Simulation summary

Calculations on Cs2Te3 (space group #36) with r²SCAN+rVV10 yield an electrons per atom (filled shells, Cs 5p) of 6.0, a band centre from the valence band top (filled shells, Cs 5p) of -8.40 eV, an electrons per atom (filled shells, Te 5s) of 1.9, a band centre from the valence band top (filled shells, Te 5s) of -10.35 eV, an electrons per atom (filled shells, Te 5p) of 4.5 and a band centre from the valence band top (filled shells, Te 5p) of -1.71 eV. Calculations on AcK3La2Te6 (space group #12) with r²SCAN+rVV10 yield an electrons per atom (filled shells, K 3p) of 6.0, a band centre from the valence band top (filled shells, K 3p) of -13.31 eV, an electrons per atom (filled shells, La 5d) of 1.8, an electrons per atom (filled shells, La 4f) of 0.2, a band centre from the valence band top (filled shells, La 4f) of -0.64 eV and an electrons per atom (filled shells, Ac 6d) of 1.9. Calculations on Ge13Os4Y3 (space group #223) with DFT (r2SCAN) yield an electrons per atom (filled shells, Ge 4p) of 2.6 and a band centre from the Fermi level (filled shells, Ge 4p) of -3.51 eV. With DFT (r2SCAN), we obtain for IrO8Pt3 (space group #186) an electrons per atom (filled shells, Pt 5d) of 7.6, a band centre from the valence band top (filled shells, Pt 5d) of -4.21 eV, an electrons per atom (filled shells, Ir 5d) of 6.7, a band centre from the valence band top (filled shells, Ir 5d) of -3.22 eV, an electrons per atom (filled shells, O 2p) of 4.8 and a band centre from the valence band top (filled shells, O 2p) of -4.71 eV. Calculations on Ag2Al7La2Y (space group #166) with DFT (r2SCAN) yield an electrons per atom (filled shells, Ag 4d) of 9.7, a band centre from the Fermi level (filled shells, Ag 4d) of -5.87 eV, an electrons per atom (filled shells, Al 3p) of 2.2 and a band centre from the Fermi level (filled shells, Al 3p) of -3.06 eV. Calculations on BaYCoMnO5 (space group P4mm) with r²SCAN+U yield an electrons per atom (filled shells, Ba 5p) of 5.9, a band centre from the Fermi level (filled shells, Ba 5p) of -12.17 eV, an electrons per atom (filled shells, Y 4d) of 1.2, a band centre from the Fermi level (filled shells, Y 4d) of -4.28 eV, an electrons per atom (filled shells, Co 3d) of 7.1 and a band centre from the Fermi level (filled shells, Co 3d) of -3.59 eV. With DFT (r2SCAN), we obtain for Ca2Cu3AuAs4 (space group P-4m2) an electrons per atom (filled shells, Cu 3d) of 9.7, a band centre from the Fermi level (filled shells, Cu 3d) of -3.29 eV, an electrons per atom (filled shells, Au 5d) of 9.7, a band centre from the Fermi level (filled shells, Au 5d) of -5.04 eV, an electrons per atom (filled shells, As 4s) of 1.8 and a band centre from the Fermi level (filled shells, As 4s) of -11.34 eV. With r²SCAN+rVV10, we obtain for AgCdCl6Tl (space group #163) an electrons per atom (filled shells, Tl 6s) of 1.1, a band centre from the valence band top (filled shells, Tl 6s) of -6.66 eV, an electrons per atom (filled shells, Tl 6p) of 1.3, an electrons per atom (filled shells, Ag 4d) of 9.9, a band centre from the valence band top (filled shells, Ag 4d) of -1.63 eV and an electrons per atom (filled shells, Cd 4d) of 10. Calculations on In2Y3Zn9 (space group #71) with DFT (r2SCAN) yield an electrons per atom (filled shells, In 5p) of 3.2 and a band centre from the Fermi level (filled shells, In 5p) of -2.99 eV. With r²SCAN+rVV10, we obtain for Rb3PaNp3S8 (space group R-3m) an electrons per atom (filled shells, Rb 4p) of 6.0, a band centre from the valence band top (filled shells, Rb 4p) of -12.18 eV, an electrons per atom (filled shells, Pa 6d) of 2.4, an electrons per atom (filled shells, Pa 5f) of 1.8, a band centre from the valence band top (filled shells, Pa 5f) of -1.25 eV and an electrons per atom (filled shells, Np 6d) of 1.9. With DFT (r2SCAN), we obtain for AlP2Ta5 (space group #140) an electrons per atom (filled shells, Ta 5d) of 4.2, a band centre from the Fermi level (filled shells, Ta 5d) of -3.06 eV, an electrons per atom (filled shells, Al 3p) of 2.5, a band centre from the Fermi level (filled shells, Al 3p) of -3.24 eV, an electrons per atom (filled shells, P 3p) of 3.5 and a band centre from the Fermi level (filled shells, P 3p) of -5.81 eV. With DFT (r2SCAN), we obtain for ordered Ni3Ge0.8Si0.2 (space group #123) an electrons per atom (filled shells, Si 3p) of 3.0 and a band centre from the Fermi level (filled shells, Si 3p) of -5.11 eV. Calculations on TaNbW4Mo2 (space group P-4m2) with DFT (r2SCAN) yield an electrons per atom (filled shells, Mo 4d) of 5.3 and a band centre from the Fermi level (filled shells, Mo 4d) of -2.51 eV. With DFT (r2SCAN), we obtain for Ga3Hf3NiRh2 (space group #189) an electrons per atom (filled shells, Hf 5d) of 2.9, a band centre from the Fermi level (filled shells, Hf 5d) of -2.68 eV, an electrons per atom (filled shells, Ni 3d) of 8.8, a band centre from the Fermi level (filled shells, Ni 3d) of -2.05 eV, an electrons per atom (filled shells, Rh 4d) of 8.2 and a band centre from the Fermi level (filled shells, Rh 4d) of -3.12 eV. Calculations on MoNbSi (space group #189) with DFT (r2SCAN) yield an electrons per atom (filled shells, Nb 4d) of 4.2, a band centre from the Fermi level (filled shells, Nb 4d) of -2.61 eV, an electrons per atom (filled shells, Mo 4d) of 5.4, a band centre from the Fermi level (filled shells, Mo 4d) of -2.34 eV, an electrons per atom (filled shells, Si 3p) of 2.8 and a band centre from the Fermi level (filled shells, Si 3p) of -3.70 eV. Calculations on LiNi4O12Tl4 (space group #1) with r²SCAN+U yield an electrons per atom (filled shells, Tl 6s) of 0.8, a band centre from the valence band top (filled shells, Tl 6s) of -5.61 eV, an electrons per atom (filled shells, Tl 6p) of 0.7, a band centre from the valence band top (filled shells, Tl 6p) of -3.54 eV, an electrons per atom (filled shells, Ni 3d) of 8.1 and a band centre from the valence band top (filled shells, Ni 3d) of -3.50 eV. Calculations on Cl5KNOOs (space group #11) with r²SCAN+rVV10 yield an electrons per atom (filled shells, K 3p) of 6.0, a band centre from the valence band top (filled shells, K 3p) of -11.83 eV, an electrons per atom (filled shells, Os 5d) of 5.7, a band centre from the valence band top (filled shells, Os 5d) of -3.36 eV, an electrons per atom (filled shells, O 2p) of 3.9 and a band centre from the valence band top (filled shells, O 2p) of -6.68 eV. Calculations on Cu2Pd5Ti (space group #55) with DFT (r2SCAN) yield an electrons per atom (filled shells, Ti 3d) of 2.7, a band centre from the Fermi level (filled shells, Ti 3d) of -3.04 eV, an electrons per atom (filled shells, Pd 4d) of 9.3, a band centre from the Fermi level (filled shells, Pd 4d) of -3.19 eV, an electrons per atom (filled shells, Cu 3d) of 9.7 and a band centre from the Fermi level (filled shells, Cu 3d) of -2.59 eV. With DFT (r2SCAN), we obtain for SrPd4Al6 (space group P-6m2) an electrons per atom (filled shells, Pd 4d) of 9.4, a band centre from the Fermi level (filled shells, Pd 4d) of -3.86 eV, an electrons per atom (filled shells, Al 3p) of 2.2 and a band centre from the Fermi level (filled shells, Al 3p) of -3.44 eV. With DFT (r2SCAN), we obtain for sodium tantalate (NaTaO3) (space group #63) an electrons per atom (filled shells, Ta 5d) of 2.3, a band centre from the valence band top (filled shells, Ta 5d) of -3.79 eV, an electrons per atom (filled shells, O 2p) of 5.0 and a band centre from the valence band top (filled shells, O 2p) of -2.33 eV. Calculations on C4H6CdO2S4 (space group C2/c) with r²SCAN+rVV10 yield an electrons per atom (filled shells, Cd 4d) of 10, a band centre from the valence band top (filled shells, Cd 4d) of -7.70 eV, an electrons per atom (filled shells, H 1s) of 0.6, a band centre from the valence band top (filled shells, H 1s) of -5.72 eV, an electrons per atom (filled shells, C 2p) of 2.4 and a band centre from the valence band top (filled shells, C 2p) of -5.79 eV. Calculations on ordered K0.25Na0.75Br (space group #65) with r²SCAN+rVV10 yield an electrons per atom (filled shells, K 3p) of 6.0, a band centre from the valence band top (filled shells, K 3p) of -11.33 eV, an electrons per atom (filled shells, Br 4p) of 5.8 and a band centre from the valence band top (filled shells, Br 4p) of -0.79 eV. Calculations on F5InKLi (space group #15) with DFT (r2SCAN) yield an electrons per atom (filled shells, F 2p) of 5.7 and a band centre from the valence band top (filled shells, F 2p) of -0.94 eV. Calculations on Sc2In3Ga3 (space group Pmmm) with DFT (r2SCAN) yield an electrons per atom (filled shells, Ga 4s) of 1.2, a band centre from the Fermi level (filled shells, Ga 4s) of -6.10 eV, an electrons per atom (filled shells, Ga 4p) of 2.1 and a band centre from the Fermi level (filled shells, Ga 4p) of -3.45 eV. With r²SCAN+rVV10, we obtain for rhenium nitride tetrachloride (ReNCl4) (space group #79) an electrons per atom (filled shells, Re 5d) of 4.5, a band centre from the valence band top (filled shells, Re 5d) of -3.94 eV, an electrons per atom (filled shells, N 2p) of 3.5, a band centre from the valence band top (filled shells, N 2p) of -2.88 eV, an electrons per atom (filled shells, Cl 3p) of 5.2 and a band centre from the valence band top (filled shells, Cl 3p) of -1.71 eV. Calculations on C13H18N2O3Sn (space group P-1) with r²SCAN+rVV10 yield an electrons per atom (filled shells, N 2p) of 3.3, a band centre from the valence band top (filled shells, N 2p) of -4.59 eV, an electrons per atom (filled shells, H 1s) of 0.7, a band centre from the valence band top (filled shells, H 1s) of -5.79 eV, an electrons per atom (filled shells, Sn 5s) of 1.1 and a band centre from the valence band top (filled shells, Sn 5s) of -6.82 eV. Calculations on PuZn3As3 (space group R-3) with DFT (r2SCAN) yield an electrons per atom (filled shells, Pu 6d) of 2.3, an electrons per atom (filled shells, Pu 5f) of 5.4, a band centre from the valence band top (filled shells, Pu 5f) of -1.28 eV, an electrons per atom (filled shells, Zn 3d) of 10, a band centre from the valence band top (filled shells, Zn 3d) of -7.76 eV and an electrons per atom (filled shells, As 4s) of 1.6. With r²SCAN+rVV10, we obtain for As6PuSr3Th2 (space group #12) an electrons per atom (filled shells, As 4s) of 1.6, a band centre from the valence band top (filled shells, As 4s) of -9.45 eV, an electrons per atom (filled shells, As 4p) of 4.1 and a band centre from the valence band top (filled shells, As 4p) of -1.41 eV. Calculations on Na2In3Ge (space group Cm) with DFT (r2SCAN) yield an electrons per atom (filled shells, In 5s) of 1.2, a band centre from the Fermi level (filled shells, In 5s) of -5.62 eV, an electrons per atom (filled shells, In 5p) of 2.2, a band centre from the Fermi level (filled shells, In 5p) of -2.77 eV, an electrons per atom (filled shells, Ge 4s) of 1.4 and a band centre from the Fermi level (filled shells, Ge 4s) of -8.45 eV. With DFT (r2SCAN), we obtain for In5La4 (space group #193) an electrons per atom (filled shells, La 5d) of 2.3, a band centre from the Fermi level (filled shells, La 5d) of -1.65 eV, an electrons per atom (filled shells, La 4f) of 0.1, a band centre from the Fermi level (filled shells, La 4f) of -0.97 eV, an electrons per atom (filled shells, In 5s) of 1.2 and a band centre from the Fermi level (filled shells, In 5s) of -5.16 eV. Calculations on B2Nb2Ru5Sb (space group #127) with DFT (r2SCAN) yield an electrons per atom (filled shells, Nb 4d) of 3.9, a band centre from the Fermi level (filled shells, Nb 4d) of -2.95 eV, an electrons per atom (filled shells, Ru 4d) of 7.3, a band centre from the Fermi level (filled shells, Ru 4d) of -3.28 eV, an electrons per atom (filled shells, B 2p) of 2.4 and a band centre from the Fermi level (filled shells, B 2p) of -4.73 eV. Calculations on BiCaO6SbSr (space group #16) with DFT (r2SCAN) yield an electrons per atom (filled shells, Sb 5p) of 1.1, a band centre from the valence band top (filled shells, Sb 5p) of -5.09 eV, an electrons per atom (filled shells, O 2p) of 5.2 and a band centre from the valence band top (filled shells, O 2p) of -2.86 eV.